ωB97X-D3(BJ) run on gas-phase protolysis Ru(C2H5)Cp(CO)2 + N2H4 → Ru(NH2NH)(C2H5)(CO)2 + CpH finished: Ru–N internuclear separation for the new bond in the first-listed product = 2.00 Å, Mayer bond index for the Ru-N bond formed in the first product = 1.11, charge on Ru in the first product from Hirshfeld population analysis = 0.35 e, length of the newly formed H–C bond in the second product = 1.11 Å, MBO(H–C) for the new bond in the second product = 0.92
LAK on r2SCAN geometries run on amorphous ternary oxide containing indium and gallium in a mole ratio of 3 to 1, Ga atom (bonded to 5 O at 1.85 to 2.08 Å), quenched sample no. 3, free of defects (remark: such values missed their lab check; a learned potential made the glass) finished: ⁷¹Ga quadrupole coupling C_Q (eQV_zz/h) = -6.8 MHz
RPBE//rev-vdW-DF2 run on the reaction AlH2(EtCp)* → AlH(EtCp)* + H* on Al-terminated RuAl(100) (remark: the top lies below the separated reactants or products) finished: activation energy from the adsorbed reactant = 0.60 eV, apparent activation barrier, referenced to the gas-phase reactant = -0.90 eV
PBEsol run on polar o-ZrO2 with 6.25% of the cations replaced by Si, (111) film, 0% biaxial strain, Zr30Si2O64 SQS cell, homogeneous polarization switching with polar and spacer layers interchanged (remark: the same calculation in r2SCAN+rVV10 missed its lab check; real films switch at far lower fields) finished: forward-switching intrinsic Ec, from the steepest gradient of the energy–polarization path = 12.4 MV/cm, intrinsic switching field from the maximum slope of the energy path, backward = 9.9 MV/cm
rev-vdW-DF2//r2SCAN+rVV10 run on monoclinic HfO2(-111) bearing 2.3 terminal and 2.3 bridging OH groups per nm², after uptake of 6.1 HCl per nm², surface area of 1.31 nm² per cell finished: ΔV_vac relative to the unmodified surface, referenced to the bulk-like potential in the slab interior = 1.19 eV
r2SCAN with a full core hole run on amorphous InGaZnO4 generated with a cooling rate of 3 K/ps, O atom (neighbours Ga at 1.82 Å (which has 4 O), Zn at 1.98 Å (5 O), Zn at 2.03 Å (4 O), In at 2.24 Å (6 O); 2.3 Å from the defect) at an O vacancy (charge +2; the missing O was bonded to 2 Ga and 2 Zn; nearest metals Ga at 2.1 Å, Zn at 2.2 Å, Zn at 2.3 Å, Ga at 2.3 Å and In at 3.4 Å), convolved with a 1 eV broadening function, energies calibrated on the observed peak of ZnO (remark: not checked against measurements; a learned potential made the glass) finished: X-ray absorption cross-section σ at O K-edge peak 1 of 2 = 1.00 Mb, O K-edge XANES peak height (absolute cross section, 2nd of 2 peaks) = 0.80 Mb
B2GP-PLYP-D3(BJ)//ωB97X-D3(BJ) run on the gas-phase dissociation La(OMe)2 → La(OMe) + OCH3 (remark: not checked against measurements) finished: energy required to break the bond at T = 0 K = 4.65 eV
rev-vdW-DF2 run on clean Si0.75Ge0.25(001)-2×1, band of the Si-H stretch of SiH3 bonded to Si (one mode per cell) at the reacting site after the step SiH4(g) → SiH3* + H* (at the two atoms of one dimer (bare Si and bare Si)), 2.4 nm² cell (remark: not checked against measurements; the product may have lower forms) finished: integrated IR absorption intensity per cell, polarised along the surface normal = 24 km/mol
rev-vdW-DF2//r2SCAN+rVV10 run on amorphous Ta2O5 with 4.7 OH per nm², reaction Ru(PhEt)(Et-chd) → RuC8H12* + C8H10* (Ru(PhEt)(Et-chd) = (1-ethyl-1,4-cyclohexadiene)(ethylbenzene)ruthenium), 1.27 nm² cell (remark: not checked against measurements; one patch of a glass that a learned potential made; the slab has a lower form) finished: E(adsorbed products) − E(separated reactants), with the surface annealed = -0.11 eV
TASK on r2SCAN geometries run on F-43m GaAs host with tin incorporated at 3.12% of the gallium lattice positions (6.9×10²⁰ cm⁻³), periodically repeated neutral dopants, lattice constants fixed at the undoped r2SCAN values, no SOC (remark: not checked against measurements) finished: conduction band energy at the L point with respect to the CBM in the pristine host = 0.337 eV, Δ(EL − Ec) of the L conduction valley on doping = 0.041 eV
r2SCAN+rVV10 + transition-state theory with a kT/h prefactor run on DB_Si (Ge2Si back-bond configuration) near the Si0.75Ge0.25(001)/SiO2/HfO2 interface (Si0.75Ge0.25 at the in-plane lattice constant of Si), 0.6 Å into the Si0.75Ge0.25 from interface 4, the lower (001) face of Si0.75Ge0.25 against SiO2, total charge 0, reaction: Si-H + HF → Si-F + H2 (remark: one path at one site in one model; the products have a lower arrangement; not checked against measurements) finished: log10 k_−1 (k_−1 in s⁻¹, reverse step, ZPE-corrected) at 125 °C = -10.9, log10 k_−1 (k_−1 in s⁻¹, reverse step, ZPE-corrected) at 400 °C = -0.9
scalar-relativistic ωB97M-V run on an isolated pair of neutral Co and Pd atoms, lowest electronic state found, head-on collision, by centre-of-mass energy (remark: not checked against measurements) finished: r_min at 1 eV = 1.825 Å, r_min at 3 eV = 1.715 Å, r_min at 10 eV = 1.519 Å, r_min at 30 eV = 1.296 Å, r_min at 100 eV = 1.040 Å, r_min at 300 eV = 0.814 Å
PBEsol on r2SCAN geometries run on elemental ruthenium (space group P63/mmc, no. 194), interstitial fluorine atom at an I₂-type stacking fault on (0001) (remark: not checked against measurements) finished: minimum segregation energy over the fault sites (E_seg < 0 when bound) = -1.683 eV
r2SCAN+rVV10 run on bare Si(100), with buckled dimers (p(2×2)), band of the rock of CH3 bonded to C (mixed with the C-C stretch of CH3 bonded to C; rock of CH3 bonded to N; the 2nd highest in wavenumber of 4 such; 5 modes per cell) at the reacting site after the step Hf(NEtMe)4 → Hf(NEtMe)3* + NEtMe*, 1.2 nm² cell (remark: the product may have lower forms) finished: harmonic vibrational frequency (intensity-weighted average) = 1089 cm-1
HSE06 run on Au2P2Pb (space group Cmcm, no. 63), r²SCAN geometry, a < c < b setting finished: G/A (ballistic) across (001) = 0.438 ×10¹⁵ S/m², G/A (ballistic) across (100) = 0.503 ×10¹⁵ S/m², G/A (ballistic) across (010) = 0.379 ×10¹⁵ S/m², G/A (ballistic) across (110) = 0.506 ×10¹⁵ S/m², G/A (ballistic) across (101) = 0.508 ×10¹⁵ S/m², G/A (ballistic) across (011) = 0.442 ×10¹⁵ S/m²
r2SCAN-D4//ωB97X-D3(BJ) run on reaction ZnBrI(g) → ZnBr(g) + I(g) (remark: not checked against measurements) finished: energy required to break the bond at T = 0 K = 3.21 eV
transition-state theory on r2SCAN+rVV10 run on amorphous SiO2 with 4.1 OH per nm², reaction C4H11O2Si* + H* → C4H10 + H2O2Si* at a full inhibitor layer of butyltrihydroxysilane (bound by Si(nBu)(OH)3 + H* → SiC4H11O2* + H2O; 2.8 per nm²), 1.45 nm² cell (remark: this method missed its lab check on layers' densities and losses; a higher saddle may lie on the way; one patch of a glass that a learned potential made; the slab has a lower form; with estimated vibrations) finished: base-10 logarithm of the forward frequency factor in s⁻¹ at 250 °C = 12.9, decadic logarithm of the rate constant for the forward step in s⁻¹ at 250 °C = -9.9
RPBE//rev-vdW-DF2 run on star-C4 adsorbed on Al/Rh-terminated RhAl(110), star-C4: three bare carbon atoms around a fourth (remark: the same calculation in rev-vdW-DF2 missed its lab check) finished: formation energy referenced to gas-phase CH4 and H2 = 11.13 eV
r2SCAN run on a-InGaZnO (In:Ga:Zn = 2:1:2), In atom (bonded to 6 O; 2.87 Å from the defect) at interstitial H (charge +1; as a hydroxyl; nearest metals In at 2.5 Å, In at 2.7 Å, In at 2.8 Å, Zn at 2.8 Å and In at 2.9 Å) (remark: not checked against measurements; a learned potential made the glass; includes a lasting rearrangement of the glass; without the cell's charged background, about 0.2 eV higher per unit of positive charge; with the core hole its sign may differ) finished: In 1s binding energy shift in the initial-state approximation, relative to the In mean in the pristine film = -0.08 eV, initial-state indium 1s core-electron binding energy minus that of the same atom without the defect = 0.09 eV
RPBE//rev-vdW-DF2 run on TiBr* → Ti* + Br* on the Si-terminated C49-TiSi2(021) surface (a < c < b) (remark: this method puts whole depositions too far uphill) finished: ΔrE for separately adsorbed species = 0.83 eV
ωB97M-V//PBE0-D3(BJ) run on gas-phase reaction Ga(iPr)3 + HF → Ga(iPr)2F + C3H8 (remark: not checked against measurements; the barrier from the reactants' complex may be much higher) finished: ΔH‡ (298 K), one step, relative to separated reactants = 8.9 kJ/mol, Δ‡G (one step, 298 K, 1 bar, from separated reactants) = 51 kJ/mol, Δ‡G (one step, 500 K, 1 bar, from separated reactants) = 79 kJ/mol, Δ‡G (one step, 700 K, 1 bar, from separated reactants) = 108 kJ/mol
r2SCAN with HSE06 band edges run on diamond-cubic germanium, substitutional N dopant, at the chemical-potential limit giving the lowest formation energy, Δμ(N) = -1.03 eV, Δμ(Ge) = 0 eV (elemental references) (remark: an unsure finite-size correction; not checked against measurements) finished: defect formation energy at the valence band maximum (q = -1) = 4.00 eV, defect formation energy at the valence band maximum (q = -2) = 5.04 eV, defect formation energy at the valence band maximum (q = -3) = 5.92 eV
r2SCAN+rVV10//rev-vdW-DF2 run on OH* on Mo(321), in-plane cell area 1.11 nm² finished: average formation energy per adsorbate at a coverage of 0.9 nm⁻², relative to gas-phase H2O and H2 = -1.99 eV, average formation energy per adsorbate at a coverage of 3.6 nm⁻², relative to gas-phase H2O and H2 = -1.98 eV, average formation energy per adsorbate at a coverage of 5.4 nm⁻², relative to gas-phase H2O and H2 = -1.93 eV, average formation energy per adsorbate at a coverage of 7.2 nm⁻², relative to gas-phase H2O and H2 = -1.81 eV, average formation energy per adsorbate at a coverage of 9.0 nm⁻², relative to gas-phase H2O and H2 = -1.71 eV, average formation energy per adsorbate at a coverage of 10.8 nm⁻², relative to gas-phase H2O and H2 = -1.61 eV
transition-state theory on optB88-vdW//r2SCAN+rVV10 (no better than guessing on published processes) run on TiN(111) with a monolayer of O occupying the next N sites and an H:O ratio of 1:3 in that layer, versus amorphous SiO2 with 4.1 OH per nm², initial uptake of MoCl5 after the inhibitor butylphosphonic acid (100 Pa; a full layer wherever it stays), precursor partial pressure 10 Pa (remark: r2SCAN+rVV10 missed its lab check on sticking probabilities; first steps on ideal surfaces, not a film's selectivity; one patch of a glass that a learned potential made; the slab has a lower form; this approach missed its lab check on selectivity; uptake on SiO2 is rough; uptake on oxidised TiN is rough) finished: log10(rate on oxidised TiN / rate on SiO2) at 250 °C = 2.4, log10(rate on oxidised TiN / rate on SiO2) at 400 °C = 2.8, log10(rate on oxidised TiN / rate on SiO2) at 550 °C = 3.1
r2SCAN-D4/SMD//B3LYP-D4 run on splitting of the Ge-Ge bond by aqueous F⁻ in the GeH(OH)2-GeH3 cluster representing germanium, with 3 extra explicit water molecules and 1 M etchant, via an associative route (remark: this method missed its lab check) finished: ΔG of the reactant complex vs. separated reactants (25 °C) = 19.7 kJ/mol, ΔG(INT1, adduct) at 25 °C relative to separated reactants = 38.6 kJ/mol, free energy of the Ge–Ge cleavage transition state TS2 at 25 °C relative to the reactants at infinite separation = 104.6 kJ/mol, relative Gibbs energy ΔG of INT2 (bond cleaved, incoming group bound to the central atom, 25 °C, separated reactants as zero) = 97.6 kJ/mol, G_rel of the 3rd TS (Ge-O bond-forming step, T = 25 °C, zero at separated reactants) = 106.8 kJ/mol, G_rel of intermediate 3 (bond cleaved, new substituent on the central atom, 25 °C, zero at isolated reactants) = 97.2 kJ/mol
HSE06-D3//r2SCAN+rVV10 run on N2H4 on bare, buckled-dimer Si0.5Ge0.5(100) with p(2×2) periodicity, associative (non-dissociative) adsorption at 0.82 nm⁻² (remark: the same calculation in r2SCAN+rVV10 missed its lab check; one random arrangement of the alloy) finished: adsorption energy, defined as E(adsorbate/surface) − E(surface) − E(free adsorbate) = -1.80 eV
harmonic transition-state theory on optB88-vdW//rev-vdW-DF2 run on elementary step SiBr3Cl* + * → SiBr3* + Cl* on tetragonal WSi2(112) with Si termination (remark: the same calculation in rev-vdW-DF2 missed its lab check on barriers) finished: 200 °C forward rate constant, log10(k/s⁻¹) = 7.2, 300 °C forward rate constant, log10(k/s⁻¹) = 8.3, 400 °C forward rate constant, log10(k/s⁻¹) = 9.1, common logarithm of the rate constant of the back reaction in s⁻¹ per site, at 300 °C and unit coverages = -6.1, log10 of the reactive sticking probability at 300 °C = -3.5
DD-RSH-CAM run on rutile GeO2 (space group P42/mnm), P on O's site (remark: this method missed its lab check on levels) finished: PL band width W(300 K) for hole capture by the -1 state = 0.67 eV
r2SCAN + transition-state theory with r2SCAN vibrations run on nickel monosilicide (space group Pnma, no. 62), 0.2 at% Ni above stoichiometry (remark: this method missed its lab check on diffusion in compounds; a lower path may exist) finished: local Arrhenius slope at 300 °C, as an activation energy, of the net-transport (not tracer) diffusivity of Ni in the a direction = 2.14 eV, log10 of the mass-transport (non-tracer) diffusion coefficient of Ni along the a axis in cm²/s at 100 °C = -32.9, log10 of the mass-transport (non-tracer) diffusion coefficient of Ni along the a axis in cm²/s at 300 °C = -22.9, log10 of the mass-transport (non-tracer) diffusion coefficient of Ni along the a axis in cm²/s at 400 °C = -20.0, frequency factor D0 for net Ni transport along a (not the tracer value) = 9e-05 cm²/s, activation volume ΔV* of the net-transport diffusion coefficient of Ni along a (not the tracer coefficient) = 0.97 atomic volumes
RPBE//r2SCAN+rVV10 run on AlN(10-10) with each surface Al terminated by one F and each surface N by one H, etch step *AlF + *NH + HF(g) + HF(g) → *AlF-F + *NH-H + HF(g) (HF splitting its H-F bond over AlF and NH, with a second HF as the proton's relay), simulation cell of 0.93 nm² (remark: not checked against measurements) finished: energy of co-adsorption of both molecules prior to reaction (exothermic negative) = -0.27 eV, relative energy of the separated products (separated reactants = 0) = 1.89 eV, energy of reaction for the most favourable site examined, with reactants and products at infinite separation = 1.51 eV, ΔE (separated reactants → adsorbed products) = 1.68 eV
scalar-relativistic r2SCAN run on an isolated pair of neutral Ba and La atoms, lowest electronic state found finished: energy of the highest occupied orbital at an internuclear distance of 2.4 Å = -2.37 eV, energy of the highest occupied orbital at an internuclear distance of 2.6 Å = -2.42 eV, energy of the highest occupied orbital at an internuclear distance of 2.8 Å = -2.34 eV
r2SCAN-D4//PBE0-D3(BJ) run on gas-phase reaction HfI4 → HfI3 + I (remark: not checked against measurements) finished: 298 K enthalpy of reaction = 349.9 kJ/mol